First-principles data

According to HSE06 ΔSCF on r2SCAN+rVV10 geometries, a surface Mg atom (bonded to 5 O, and to F of the adsorbate; 1.1 Å below the adsorbate-free surface's top heavy atom; one of 3 alike) beside reacted CF2 (split into CHFO (with OH from the slab, with no bond to the surface) and F (on Mg)) on hydroxyl-covered MgO(111) bearing 13.1 bridge-bonded OH per nm² (areal coverage of 1.09 per square nanometer) (remark: its lab check passed, but had no case like this; other products may be lower) has a XPS chemical shift of Mg 2p3/2 from the substrate component of 0.40 eV.